SevenNet-l3i5 (machine-learned potential) gives CaPtZnAl2 (space group I4mm) a G_Hill of 20.33 GPa, a VRH Young's modulus of 56.07 GPa, a C11 of 94.11 GPa, a C12 of 54.90 GPa, a C13 of 75.87 GPa and a C33 of 120.4 GPa.
PET-OMat-S (machine-learned potential) gives MnFe11Pt4Pd2Ni2 (space group I4mm) a G_Hill of 65.78 GPa, a VRH Young's modulus of 172.8 GPa, an ω_max(Γ) of the simulation cell of 297.6 1/cm, an E_mix (ref. Fe6Pt2PdNi and Mn6Pt2PdNi, both P4mm) of 9.447 meV per atom, a Poisson's ratio (Hill) of 0.313 and a longitudinal sound velocity v_l (polycrystalline) of 4.621 km s⁻¹.
MACE-MPA-0 (machine-learned potential) predicts that Ba2Sr4Te5S (space group P-1) has a G_Hill of 21.42 GPa, a VRH Young's modulus of 53.21 GPa, an ω_max(Γ) of the simulation cell of 167.0 1/cm, an E_mix (ref. BaSr2S3 and BaSr2Te3, both C2/c) of 19.43 meV per atom, a Poisson's ratio (Hill) of 0.242 and a longitudinal sound velocity v_l (polycrystalline) of 3.672 km s⁻¹.
DFT-HSE06 predicts that BeZn2Te3 (space group P3m1) has a G_Hill of 28.20 GPa, a VRH Young's modulus of 71.48 GPa, a C11 of 91.57 GPa, a C12 of 31.75 GPa, a C13 of 27.48 GPa and a C33 of 104.8 GPa.
PET-OMAD-S (machine-learned potential) gives Ti3ZnN (space group P6_3/mmc) a G_Hill of 67.27 GPa, a VRH Young's modulus of 173.2 GPa, a C11 of 250.8 GPa, a C12 of 78.68 GPa, a C13 of 74.48 GPa and a C33 of 265.7 GPa.
DFT-PBEsol gives In2Al3P3As2 (space group Cm) a G_Hill of 36.92 GPa, a VRH Young's modulus of 94.78 GPa, a Poisson's ratio (Hill) of 0.284 and an empirical Vickers hardness estimate of 5.574 GPa.
DFT-r2SCAN predicts that Ca3SnSe4 (space group Pm-3m) has a G_Hill of 32.67 GPa, a VRH Young's modulus of 81.23 GPa, a Poisson's ratio (Hill) of 0.243, a longitudinal sound velocity v_l (polycrystalline) of 4.710 km s⁻¹, a polycrystalline transverse sound velocity of 2.744 km s⁻¹ and a Debye temperature derived from elastic moduli of 303.8 K.
DFT-PBEsol predicts that In2GaBP4 (space group Pmm2) has a G_Hill of 45.94 GPa, a VRH Young's modulus of 116.5 GPa, an E_mix (ref. Ga3BP4 and In3BP4, both Pmm2) of 33.29 meV per atom, a Poisson's ratio (Hill) of 0.268, an empirical Vickers hardness estimate of 6.937 GPa and a longitudinal sound velocity v_l (polycrystalline) of 5.678 km s⁻¹.